First-principles data

pristine (1̄11) facet of monoclinic-phase ZrO₂, ordered monolayer of the carboxylic acid C7H5F9O2 (R-COOH → RCOO* + H*, R = 1H,1H,2H,2H-perfluorohexyl, H* on a surface anion), molecules packed at 2.25 per nm², 1 to a cell; BEEF-vdW on rev-vdW-DF2 geometries (remark: this kind of calculation missed its lab check; such changes were mostly too negative); work function change upon coating (vacuum level shift, no band bending) -0.61 eV
H transfer to the surface (Si₃H₈* → SiH₃SiH₂SiH₂* + H*) on the Si-terminated (112) slab of tetragonal MoSi₂ with a preadsorbed Cl layer of 8.1 atoms nm⁻², 1.24 nm² surface supercell; r²SCAN+rVV10//rev-vdW-DF2 (remark: the same calculation in rev-vdW-DF2 missed its lab check on clean surfaces' barriers; the layer has a lower arrangement that the search missed; the surface itself rearranges; the layer rearranges into a higher form than its reference, and a lower one may exist; may include a further rebuilding of the surface); Ea,app (from the gas-phase reactant) 1.10 eV
Mn on the Si site at the Σ9 (221)[11̄0] symmetric tilt GB in CaF₂-type CoSi₂, 0.79 at/nm² of solute; DFT-LDA (remark: the functionals differ on the solute's moment); Mn solute magnetic moment 0.00 μ_B
Rh(111)/double-layer graphene coincidence interface containing W, a single solute atom per 0.81 nm², 13:16 in-plane cell ratio, misoriented by 13.9°, graphene strained -1.6%/-1.6%; r²SCAN+rVV10 (remark: not checked against measurements; an idealized interface, with no sites tried inside the graphene; the host has moments that may be an artifact); free-surface segregation energy from a substitutional site in bulk Rh (negative if bound) (solute on the graphene fracture surface) 8.94 eV
periclase (MgO), V_O–Na_Mg pair, charge 0, spin 1/2, about C4v symmetry, nucleus: O with 6 Mg at 2.09 to 2.13 Å, 2.09 Å from the atom with the most spin, mean of 4 alike; HSE06 hybrid DFT; isotropic part of the ¹⁷O hyperfine tensor -17.8 MHz; ¹⁷O anisotropic HFCC A_aniso (A∥ = A_iso + 2A_aniso) -3.29 MHz; integrated spin magnetization in the atom's Voronoi volume 0.022 electrons; site-projected net spin of s character (PAW sphere) 0.002 electrons; spin-up minus spin-down p occupation in the atom's PAW sphere 0.015 electrons
Fe (Im3̄m, No. 229), vacancy-trapped chlorine, FM, Cl coordinated by 14 Fe; r²SCAN on rescaled RPBE geometries (remark: not checked against measurements; the small cell strains the interstitial, raising its energy; this functional tends to overestimate metals' moments); ZPE-uncorrected E_bind(Cl_i–vacancy) with attraction taken as positive 4.25 eV; Eb(Cl–vacancy) for interstitial Cl (positive = attractive, incl. RPBE ZPE) 4.31 eV
amorphous indium gallium zinc oxide with an atomic ratio of In:Ga:Zn = 1:1:2, In atom (bonded to 6 O; 3.65 Å from the defect) at an O vacancy holding one H (charge -1; as H on metal; the missing O was bonded to 1 In, 1 Ga and 2 Zn; nearest metals In at 1.7 Å, Zn at 2.1 Å, Zn at 2.2 Å, Ga at 2.6 Å and Ga at 3.5 Å); r2SCAN meta-GGA (remark: such values missed their lab check, which had only other elements; a learned potential made the glass; metals trap two of the electrons, and in HSE06 such forms are almost never as stable as charge +1); ¹¹⁵In quadrupolar coupling constant C_Q 178 MHz; quadrupole asymmetry parameter η 0.65
aqueous [Au(C2H7NO)(OH)], linear, singlet, ligand bound by 1 amine N, protonated at alcohol O; ligand, in any protonation state: ethanolamine; ωB97M-V/SMD//B3LYP-D4 with no outer waters; HOMO energy -9.423 eV; LUMO energy (may be a diffuse state) 1.051 eV; continuum solvation energy -97.9 kJ/mol; electric dipole moment 9.44 D
unmodified RuO₂ (110) surface, ordered monolayer of the phosphonic acid C6H7O3P (R-PO(OH)2 → RPO3H* + H*, R = phenyl, H* on a surface anion), molecules packed at 2.55 per nm², 1 to a cell; rev-vdW-DF2 (remark: r2SCAN+rVV10's magnetism here may be an artefact; without spin, though the layer may be magnetic); mean number of adsorbate–substrate bonds 2 per molecule; mean molecule–substrate oxygen–ruthenium bond distance 2.08 Å
tetragonal perovskite TiBaO₃, Mnᵢ; HSE06 hybrid DFT (remark: the perfect host is probably unstable at 0 K; a lower state may be missing; this method missed its lab check on levels); full width at half maximum of the emission band at room temperature for hole capture at charge +2 0.50 eV
(0001) face of beta-Si₃N₄ carrying 6.0 NH₂ sites and 6.0 NH sites per nm², band of the antisymmetric N-H stretch of NH2 bonded to Hf (2 modes per cell) at the reacting site after the step N-Hf(NH2)(NMe2)2* + NH3 → N-Hf(NH2)2(NMe2)* + HNMe2 (earlier: Hf(NMe2)4 binds at N-H and loses NMe2 as HNMe2, then NH3 replaces the grafted group's NMe2 with NH2, releasing HNMe2), 1.5 nm² supercell; GGA-PBEsol (remark: not checked against measurements; another conformer than in r2SCAN+rVV10; the product may have lower forms); out-of-plane IR intensity per cell 1.5 km/mol
normal Ge-Ge bond close to the Ge(001)/GeO₂ interface in model 2, 0.0 Å into the Ge from interface 1, total charge 0, reaction: Ge-Ge + HF → Ge-F + H-Ge; RPBE + transition-state theory with a kT/h prefactor (remark: one path at one site in one model; may include a change elsewhere in the stack; not checked against measurements); log10 kf (kf in s⁻¹, ZPE-corrected) at 125 °C -7.3; log10 kf (kf in s⁻¹, ZPE-corrected) at 400 °C 1.2
monoclinic HfO₂ (P2₁/c, No. 14), S_O–In_Hf pair, most favourable atomic arrangement for each defect charge; DD-r²SCAN (remark: not checked against measurements); relaxation volume for q = +3, EF at the VBM 12.5 Å3; relaxation volume in charge state +3 with the Fermi level at the conduction band minimum 16.3 Å3; biaxial strain coefficient of the formation energy ((001) plane, tensile strain positive) in charge state +3, Fermi energy at the valence-band maximum -149 meV/%; strain sensitivity of the charged-state formation energy at the VBM, q = +3, uniaxial tensile stress along [100], signed per unit tensile strain 44 meV/%
zinc-blende ZnS(110), with one H2S for each top Zn, a third of them split into SH and H, band of the free S-H stretch of hydrogen-bonded SH2 bonded to Zn (one mode per cell) at the reacting site before the step S-H* + HfCl4 → S-HfCl3* + HCl, 1.2 nm² cell; rev-vdW-DF2 (remark: not checked against measurements); out-of-plane IR intensity per cell 0.0 km/mol
2-atom Cu cluster on bare C54-TiSi₂(001), most stable isomer identified, with any surface reaction; r²SCAN+rVV10 (remark: this method missed its lab check; it reacts with the surface, and a lower structure may well be missing; the thin slab distorts; the surface is metastable, as it has a lower form); E/atom above the bulk metal -0.67 eV; Eb = (E_slab + n E_atom − E_cluster/slab)/n 4.80 eV
the aqueous oxidation of the Si-Si bond of SiH(SiH3)(OH)-SiH3 (a cluster model of silicon) by H2SO5, 3 further explicit waters, etchant at 1 mol/L, its parts already together, multistep oxidation; PBE0-D3(BJ)/SMD//B3LYP-D4 (remark: this method missed its lab check); G(reactant complex) − G(separated reactants) at 25 °C 12.5 kJ/mol; Gibbs free energy of the first transition state (Si-O bond formation and H transfer) relative to the separated reactants at 25 °C 65.1 kJ/mol; relative Gibbs energy of the intermediate adduct (25 °C, separated reactants taken as zero) 42.7 kJ/mol; Gibbs energy of the second transition state relative to the separated reactants (2 Si-O bonds form, Si-Si breaks, O-O breaks and H transfer, 25 °C) 77.8 kJ/mol; free energy of the product complex with respect to the isolated reactants at 25 °C -498.3 kJ/mol
Ta₂N (P3̄m1, No. 164), randomly distributed substitutional F on N sites, 3.0 defects per 100 lattice sites, i.e. 9% of the N sublattice; LDA on PBEsol geometries (remark: many defects may have changed form on relaxing); electronic density of states at the Fermi energy, N(EF) 0.43 states/(eV atom)
(011̄2)-oriented InF₃ surface, ligand transfer F* + AlCl(CH3)2 → CH3* + AlFCl(CH3), which hands CH3 to a top In atom (originally bonded to 6 F; already with 1 CH3 in place of as many F), surface unit cell of 1.17 nm²; r²SCAN+rVV10; change in zero-point energy from the adsorbed state to the transition state 0.01 eV; ZPVE correction to the saddle-point energy relative to isolated reactants 0.03 eV; ZPVE correction to the adsorption energy before reaction 0.02 eV
Ga at the Σ5 (310)[001] symmetric tilt grain boundary in fcc Al, one solute atom per 1.01 nm²; RPBE (remark: only its sign in r2SCAN was checked against measurements); solute-induced change in the work of separation per solute atom in the Rice-Wang model, lowest-energy site on either fracture surface (negative = embrittling) -0.39 eV
Be/O co-doped Al₀.₇₅Sc₀.₂₅N (8.33% Be on metal sites, 8.33% O on anion sites) constrained to the flat-layered hexagonal geometry, cell and ions relaxed to zero stress, single Al₃₂Sc₁₂Be₄N₄₄O₄ SQS cell; DFT-LDA (remark: the same calculation in HSE06 missed its lab check); computed band-gap energy (counting any defect levels) 1.9 eV
clean (110) surface of Ta, reaction Mo(CO)6 → Mo(CO)5* + CO* (dissociative adsorption), surface cell area 1.23 nm²; r²SCAN+rVV10; change in zero-point energy on adsorption, before reaction -0.11 eV; ZPE correction to the reaction energy, separated reactants → product -0.12 eV
a-GaZnO (Ga:Zn = 2:1), Ga atom (bonded to 5 O; 3.60 Å from the defect) at an O vacancy with one H 2.0 Å away (charge -1; as H on metal; the missing O was bonded to 2 Ga and 2 Zn; the metals nearest to the vacant site are Ga at 1.5 Å, Zn at 1.6 Å, Ga at 2.0 Å, Zn at 2.7 Å and Zn at 2.8 Å); r2SCAN meta-GGA (remark: such values missed their lab check; a learned potential made the glass; metals trap two of the electrons); ⁷¹Ga quadrupole coupling C_Q (eQV_zz/h) -6.8 MHz; quadrupole asymmetry parameter η 0.79
CH₃CH₂I on the Rh(111) surface at a hexafluoroacetylacetonate precoverage of 1.3 nm⁻², 1.57 nm² cell, hfac: hexafluoroacetylacetonate; r²SCAN+rVV10//rev-vdW-DF2 (remark: the same calculation in rev-vdW-DF2 missed its lab check on clean surfaces; the slab's lower magnetic state isn't used; the clean surface's cell may differ in width); change in E_ads with respect to the pristine surface (positive = less strongly bound) -0.25 eV
a single Bi adatom at an A step (with a square microfacet) of Co(0001); transition-state theory on RPBE (remark: the same calculation in r2SCAN+rVV10 missed its lab check on barriers; the prefactor is assumed, and may be tenfold off); kex,down per path (T = 25 °C) 3500 s⁻¹; kex,down per path (T = 100 °C) 170000 s⁻¹; kex,down per path (T = 250 °C) 1.3e+07 s⁻¹; kex,down per path (T = 400 °C) 1.5e+08 s⁻¹
AlTi₂C (P6₃/mmc, No. 194), Zn diffusion via vacancies, substitutional on the Al site, paired with V_Al; RPBE on r²SCAN geometries (remark: not checked against measurements; activation energies built on it missed their lab check); migration barrier within the (001) plane 0.82 eV; maximum saddle-point energy of the dopant-moving jumps, with the lowest dopant–vacancy pair as zero 0.56 eV
gas-phase ligand-exchange reaction WCl₆ + GeH₄ → WHCl₅ + GeH₃Cl; transition-state theory with Eckart tunneling on ωB97M-V//ωB97X-D3(BJ) (remark: not checked against measurements; part of the path wasn't followed, so the barrier may be higher); log₁₀ of the second-order rate constant (cm³ molecule⁻¹ s⁻¹) in the infinite-pressure limit at 100 °C -25.9; log₁₀ of the second-order rate constant (cm³ molecule⁻¹ s⁻¹) in the infinite-pressure limit at 200 °C -23.0; log₁₀ of the second-order rate constant (cm³ molecule⁻¹ s⁻¹) in the infinite-pressure limit at 300 °C -21.1; log₁₀ of the second-order rate constant (cm³ molecule⁻¹ s⁻¹) in the infinite-pressure limit at 400 °C -19.8
bare GaN(10-10), F atom (in C5HF6O2; bonded to C, and to Ga of the surface) of reacted hexafluoroacetylacetone (enol) (split into C5HF6O2 (on Ga and N) and H (on N)), coverage 1.01 per nm²; r²SCAN ΔSCF on r²SCAN+rVV10 geometries (remark: its lab check passed, but had no case like this; other products may be lower); EB(F 1s) (adsorbate-free surface E_vac = 0, calibrated to one experimental line) 692.58 eV
antiferrodistortive TiSrO₃, substitutional vanadium on the Ti site, M_tot = 0 μ_B at q = +1, M_tot = 1 μ_B at q = 0; HSE06 hybrid DFT (remark: the carrier changes its orbital on the way; depends on the cell's size; may include a distortion of the host itself; such barriers missed their lab check, and real ones can be far lower); Marcus electron-capture barrier, q = +1 0.01 eV; classical hole-capture energy barrier from the crossing of the configuration-coordinate curves, initial charge 0 0.20 eV; Marcus activation energy for hole capture by the defect in charge state 0 0.13 eV
the reaction Zr(CH3)Br3* + H* → ZrBr3* + CH4* on Al-terminated D023-ZrAl3(110); RPBE//rev-vdW-DF2; ΔE‡ from the separately adsorbed reactants 0.83 eV
single Y atom adsorbed on Ni(100); RPBE (remark: the same calculation in r2SCAN+rVV10 missed its lab check on barriers); minimum activation energy for surface diffusion by hopping 0.260 eV
α-Al₂O₃ (R3̄c, No. 167), Feᵢ, M_tot = 3 μ_B at q = +1, M_tot = 2 μ_B at q = 0; r2SCAN meta-GGA (remark: this method missed its lab check); ε(0/+) − Ev 5.66 eV; donor ionization energy (0/+) 1.49 eV
α-quartz SiO₂, Zr_Si–Zr_Si pair, defect charge +1, electron spin 1/2, point symmetry ~C1; HSE06 hybrid DFT; total spin population on the O atoms 1.02 electrons; total spin population on the Si atoms 0.00 electrons; total spin population on the Zr atoms -0.03 electrons